Simulation summary

Hf₂Co₃NiSi₄ in P4̄m2, Ta_{Hf}, substituted fraction x = 1/8 by PBEsol => substitution energy 1.29 eV
Mo2PtAl9 in R3, neutral Al-on-Mo antisite (next to 9 Al and 3 Pt), 48-atom cell by r2SCAN (remark: doubtful: the average over energy may be far from the value at the Fermi level itself, and can even change the other way) => density of states within about 0.4 eV of the Fermi level 0.311 states/eV per atom
NaSrBi, film, in (101̄0) orientation,, thickness ≈ 7 Å, indices referred to the ordered cell by HSE06 => calculated smallest direct gap 0.556 eV
YSc2N3 in P21/m by mTASK (remark: doubtful) => electron effective mass 0.26 electron masses
MnBr2 in P63mc, sheet, 2 layers by HSE06 => magnetic moment 1.67 μB per atom
HfTaS₂Se₂ in C2/m, 2D slab, 1-layer slab by rVV10 => formation energy -1.07 eV per atom
HfZrCN in P3m1 by HSE06 => density of states within about 0.4 eV of the Fermi level 0.187 states/eV per atom
Co3PtNi2, (100) film, about 11 Å thick (on the ordered crystal's own axes), with Fe for the outermost Ni by HSE06 => density of states within about 0.2 eV of the Fermi level 0.264 states/eV per atom, spin polarisation near the Fermi level -13.56 %, largest spin moment on one atom 3.377 μB
CrRu₃ in Imm2 by PBEsol => density of states within about 0.4 eV of the Fermi level 0.957 states/eV per atom
Mg₂HfTi₃O₁₀ in Cm by PBEsol (remark: doubtful) => hole mass (harmonic mean over directions) 1.068 m_e
HfZrGe2 in Pmc21 by PBEsol => elastic Debye temperature 359.1 K
α-RbN3, potassium at the rubidium position, 1 out of 8 by mBJ => calculated widest gap near the Fermi level 5.762 eV, calculated gap between filled and empty levels 5.762 eV
Au₂GeSb in Pmmn by r2SCAN => volume 21.7 Å³ per atom
ZnO2 in Fm-3m by LDA => volume 9.4 Å³ per atom
In₅Ga₃P₈ in P1, Pb_{In} (site 1 of 5), substituted fraction x = 1/10 by r2SCAN => substitution energy 1.83 eV
RuB₂(100) slab in Pmmn, t_film = 7.1 Å by PBEsol => work function 5.03 eV
HfTi₂NbN₄ in P4mm, As_{N} (next to 1 Hf, 4 Nb and 1 Ti), substituted fraction x = 1/16 by optB88-vdW (remark: doubtful: it includes the strain energy of another functional's geometry) => substitution energy 4.89 eV
HfTi₃V₂Si₄Ge₂ in Pmm2 by r2SCAN => volume 14.8 Å³ per atom
AgAl3 in P4/nmm, (100) surface, 8.6 Å film by HSE06 (remark: doubtful: it includes the strain energy of another functional's geometry) => surface energy 0.98 J/m²
CsK2CdF5 in Immm, (100) surface, 8.7 Å film by LDA => ionization energy 6.11 eV
orthorhombic BaSi₂, Tl_{Si} (site 3 of 3), substituted fraction x = 1/16 by HSE06 => lattice constant a 9.078 Å, lattice constant b 6.795 Å, lattice constant c 11.59 Å, mean distance from the doped site to its 3 nearest neighbours 2.818 Å, change in volume per atom 2.001 %
Pd5Au2Ag in Pbam, Li substituting for Ag, 1 in 4 by HSE06 => density of states within about 0.4 eV of the Fermi level 0.560 states/eV per atom
LuF3 in Pm-3m, neutral F interstitial, 32-atom cell by r2SCAN => net spin moment of the cell 1 μB, largest spin moment on one atom 0.483 μB
BaAgIn₆ in P4/mmm by r2SCAN+SOC => density of states within about 0.4 eV of the Fermi level 0.314 states/eV per atom